HSE06+D3 gives InSiS3 [P-31m] a calculated least direct gap of 3.02 eV, a density of 3.82 g/cm³ and an energy above competing phases of 4 meV/atom. r²SCAN predicts that Ta7Ni6 [R-3m] has a volume of 14.2 Å³/atom. r²SCAN predicts that Nb3Co (321) [Pm-3n] has a work function of 3.76 eV. r²SCAN gives Zr6CN5 [C2/m] a volume of 12.2 Å³/atom. r²SCAN predicts that a (10-1) slab of telluropalladinite (Pd9Te4) has a surface energy of 0.76 J/m2. r²SCAN predicts that the (0001) surface of YScO2 [R-3m] has a surface energy of 1.18 J/m2. r²SCAN gives silver metagermanate [P2_12_12_1] an electronic permittivity by r2SCAN of 5.43. Boltzmann transport at a constant relaxation time (r²SCAN's bands fitted to HSE06's, with spin-orbit coupling) predicts that Bi2MgTe4 [R-3m] (temperature: 900, bands: hse06) has a Seebeck coefficient without doping at 900 K of -68 μV/K. r²SCAN gives Nb2InB [P6_3/mmc] a phonon-limited resistivity at 300 K along the best direction in r2SCAN, with any correction for spin-orbit coupling of 21.25 μΩ cm. HSE06, on the structure from r²SCAN+U predicts that Fe2GeO5 [P-1] has an electronic permittivity of 4.49. r²SCAN+rVV10 predicts that MgIn2H2F6 [C2/m] (spin polarisation off) has a formation energy of -2.35 eV/atom. r²SCAN gives scandium monogermanide [Cmcm] a density of 5.12 g/cm³, an energy above competing phases of -41 meV/atom, a cohesive energy of 4.85 eV/atom and a states at Fermi level of 0.47 per eV per atom. In the lab, AlP (cubic, F-43m) shows a formation enthalpy of -164.4 kJ/mol (298 K). HSE06 predicts that NiAs-type aluminum monophosphide has a formation energy of -0.45 eV/atom. r²SCAN predicts that Sc2CSb (20-21) [P6_3/mmc] has a surface energy of 1.18 J/m2. r²SCAN+U gives ZnFe2Sb2O8(OH)2 [P2_1/c] a shear modulus of 36 GPa and a Young's modulus of 92 GPa. r²SCAN predicts that chalcopyrite ZnGeSb2 [I-42d] has a bulk modulus of 53 GPa. r²SCAN+rVV10 predicts that CuHg2AlSe4 (101) [I-4] (remark: may be polar) has a surface energy of 0.52 J/m2. full matrix elements in PBEsol, on HSE06's bands gives Mg2ZnO3 [Immm] (carriers: electrons) an electron mobility from full matrix elements of 230 cm²/(V s). r²SCAN gives Sr3Sc2Ge3O12 [Ia-3d] a share of the heat-carrying phonons' scattering that is by four-phonon collisions at 300 K by the Boltzmann equation in r2SCAN of 3.7 %. r²SCAN predicts that ZnGaAlS4 (101) [I-4] (remark: may be polar) has a surface energy of 0.66 J/m2. r²SCAN predicts that Zn2Sn2Sb3As [C2] has a volume of 29.9 Å³/atom. Boltzmann equation in r²SCAN gives SnIrSe [P2_1/c] a share of the lattice thermal conductivity that is tunnelling between modes at 300 K by the Boltzmann equation in r2SCAN of 0.71 %, a ratio of the best direction's lattice thermal conductivity to the worst's at 300 K by the Boltzmann equation in r2SCAN of 1.02, a lattice thermal conductivity in its worst direction at 300 K by the Boltzmann equation in r2SCAN of 13.88 W/(m K), a mean width of the phonons, as a share of their frequency, at 300 K by the Boltzmann equation in r2SCAN of 0.44 % and a mean lattice thermal conductivity in r2SCAN at 300 K of 14.05 W/(m K). When SrWO4 (I41/a) is measured, the refractive index is 1.8618 (at 589 nm, in the basal plane). HSE06, of the electrons alone, at long wavelengths gives scheelite-type strontium tungsten oxide a birefringence of 0.006 and a refractive index of 1.785. r²SCAN gives LaSc3Te6 [C2] (temperature: 300) a lattice thermal conductivity in its best direction at 300 K by the Boltzmann equation in r2SCAN of 1.93 W/(m K), a mean lattice thermal conductivity with one isotope of each element at 300 K by the Boltzmann equation in r2SCAN of 1.61 W/(m K), a share of the heat-carrying phonons' scattering that is by four-phonon collisions at 300 K by the Boltzmann equation in r2SCAN of 10.1 %, a free path beyond which half of the heat is carried at 300 K by the Boltzmann equation in r2SCAN of 35.5 nm, a lattice thermal conductivity along a at 300 K by the Boltzmann equation in r2SCAN of 1.91 W/(m K) and a lattice thermal conductivity along b at 300 K by the Boltzmann equation in r2SCAN of 1.05 W/(m K). r²SCAN gives BaSrBiSbO6 [R3] a net magnetic moment of 0.00 μB/atom. r²SCAN predicts that BaCrN2 [P4/nmm] has a formation energy of -0.79 eV/atom. phonons alone in PBEsol, at 300 K predicts that HfPd5 [Cmmm] has a mean free path of electrons at 300 K of 26.5 nm. r²SCAN gives κ-Zr9Mo4B (0001) a work function of 3.33 eV. PBEsol gives Ca4LaTe5 [I4/mmm] a net magnetic moment of 0.00 μB/atom. r²SCAN+rVV10 predicts that In4Te [I4/m] has a formation energy of -0.07 eV/atom. r²SCAN predicts that ordered Hf0.5Ti0.5C [R-3m] has a formation energy of -0.99 eV/atom. r²SCAN gives Mn4Al3 [C2/m] a net magnetic moment of 0.00 μB/atom.